First-principles data

[PBEsol] trigonal HgPd2Te3 (P-3m1): bulk modulus = 57 GPa
[r2SCAN+rVV10] orthorhombic KZnScTe3 (Cmcm): net magnetic moment = 0.00 μB/atom
[r2SCAN] TmMn6Si6 (P6/mmm): density = 6.42 g/cm³, energy above competing phases = 28 meV/atom, states at Fermi level = 0.21 per eV per atom
[r2SCAN, with independent particles] orthorhombic Nd3Ni2Sn7 (Cmmm): film's extinction coefficient k at 193 nm = 2.33, film's refractive index n at 193 nm = 1.07